Simulation summary

clean Mo(110), surface Mo atom (bonded to 10 Mo, and to P of the adsorbate; level with the adsorbate-free surface's top heavy atom; one of 2 alike) beside reacted PCl3 (split into P (on Mo) and 3 × Cl (on Mo)), coverage 0.89 × 10¹⁴ cm⁻²
functional: PBEsol ΔSCF on r2SCAN+rVV10 geometries
remark: its lab check passed, but had no case like this; other products may be lower
core-level Mo 3d5/2 binding energy (from the Fermi level, calibrated to one measured line): 227.68 eV
core-level Mo 3d5/2 binding-energy shift (relative to the substrate's own line): -0.21 eV